Task: estimate the PBEsol+DMFT result for Hf2VSe4Te2 (space group C2/m, monoclinic) (pressure: 3 GPa).
Answer: largest lasting moment of a d shell in the paramagnet 1.716 μB, largest instantaneous moment of a d shell 2.314 μB and mass enhancement of the quasiparticles 2.442

Q: What does MACE-MPA-0 (machine-learned potential) give for Y2Ni2Si (space group Immm, orthorhombic)?
A: The lowest optical phonon at the zone centre (negative if imaginary) is 122.7 cm⁻¹.

Q: What does DFT-r2SCAN give for Ga5As2Sb3 (space group R-3m, rhombohedral)?
A: The density of states within about 0.2 eV of the Fermi level is 0.483 states/eV per atom.

Q: What does DFT-HSE06 give for Cd3Pb2Se5 (space group Imm2, orthorhombic)?
A: The volume is 32.8 Å³ per atom.

Q: What does DFT-PBEsol give for Mg4Sc6HfZr (space group I4/mmm, tetragonal) (under biaxial strain of -1% in the (001) plane)?
A: The density of states within about 0.4 eV of the Fermi level is 1.125 states/eV per atom, the energy relative to the unstrained cell is 1.026 meV/atom and the mean in-plane stress, positive in tension is -0.698 GPa.

Q: What does DFT-HSE06 give for KBiSTe (space group Cm, monoclinic)?
A: The volume is 33.6 Å³ per atom.

Task: estimate the rVV10 result for C10H2Cl2O2S2 (space group C2/c).
Answer: computed smallest direct gap 0.805 eV

Q: What does DFT-r2SCAN give for LaScP2 (space group R-3m, rhombohedral)?
A: The density is 4.409 g/cm³, the mean distance to the nearest neighbour is 2.800 Å, the lattice constant a is 4.038 Å, the lattice constant c is 19.67 Å and the mean distance from the Sc site to its 6 nearest neighbours is 2.746 Å.